Compound; Space group; Case; Method; E_strain [meV atom⁻¹]; Mean in-plane normal stress in the tension-positive convention [GPa]
indium gallium aluminum nitride InGa3Al2N6; P3m1; (0001) in-plane biaxial strain of +2.4%; PET-MAD-S 1.6 (machine-learned potential); 15.75; 8.663